First-principles data

| Compound | Space group | Case | Functional | Remark | Result | experiment |
|---|---|---|---|---|---|---|
| IrSiTe | P21/c | - | r2SCAN+rVV10 | - | shear modulus G 96 GPa; elastic modulus (E) 237 GPa | - |
| Ba₄Sb₂Te(131̄) slab | #9 | - | r2SCAN+rVV10 | may be polar | surface energy σ 0.65 J/m² | - |
| BaB2O4 | Pbcn | - | r2SCAN+rVV10 | - | shear modulus G 31 GPa; elastic modulus (E) 80 GPa | BaB2O4 (β, R3): shear modulus = 11 GPa, Young's modulus = 30 GPa |
| keatite (SiO₂) | #96 | (101) surface | DFT (r2SCAN) | - | surface energy σ 1.67 J/m² | SiO2 (amorphous): mean surface energy = 0.259 J/m² (296 K, surface enthalpy, dried precipitated silica gel, heat of solution calorimetry) |